First-principles data

Mg4CdBeS6 [P2/m] was studied in DFT (PBEsol), where its lowest zone-center optical phonon frequency (negative if imaginary) equals -243.3 cm⁻¹, its ε_∞ (isotropic average) equals 6.533 and its zero-frequency electronic refractive index (directional average) equals 2.556.
Within hybrid DFT (HSE06), Ni2CuIn [Fm-3m] is found to have a lowest zone-center optical phonon frequency (negative if imaginary) of 162.7 cm⁻¹.
Within SevenNet-l3i5 (machine-learned potential), Au5Si [C2/m] is found to have a lowest zone-center optical phonon frequency (negative if imaginary) of 41.31 cm⁻¹.
CdCr2SnO6 [R3] was studied in SevenNet-0 (machine-learned potential), where its lowest zone-center optical phonon frequency (negative if imaginary) equals 90.96 cm⁻¹.
BaAu2SiS3Se [P1] was studied in MACE-MPA-0 (machine-learned potential), where its lowest zone-center optical phonon frequency (negative if imaginary) equals 23.13 cm⁻¹.
Nb6MnAl [Pm-3] was studied in DFT (PBEsol), where its lowest zone-center optical phonon frequency (negative if imaginary) equals 140.8 cm⁻¹.
Within DFT (r2SCAN), MnFe2Cd [P4/mmm] is found to have a lowest zone-center optical phonon frequency (negative if imaginary) of 126.9 cm⁻¹.
NiAu4Cu3 [Pmmm] was studied in EAM (force field) (remark: doubtful: it relaxed to a cell whose proportions differ from the given one's by over 8%), where its lowest zone-center optical phonon frequency (negative if imaginary) equals 65.78 cm⁻¹.
Ta3Co2Cu3 [P-62m] was studied in EAM (force field), where its lowest zone-center optical phonon frequency (negative if imaginary) equals 88.31 cm⁻¹.
TiC [Cmmm] was studied in DFT (r2SCAN), where its lowest zone-center optical phonon frequency (negative if imaginary) equals 147.3 cm⁻¹.
Within rev-vdW-DF2, NaAs4N3O6 [P6/mmm] is found to have a lowest zone-center optical phonon frequency (negative if imaginary) of -60.22 cm⁻¹, a lowest photon energy hν with α ≥ 10 μm⁻¹ of 3.740 eV, an optical reflectance for 589 nm light of 13.24 %, an index of refraction at 589 nm of 2.144, an extinction coefficient at 589 nm of 0.000 and an index of refraction at 193 nm of 2.018.
Hf3VCo4 [P4/mmm] was studied in DFT (PBEsol), where its lowest zone-center optical phonon frequency (negative if imaginary) equals 52.06 cm⁻¹.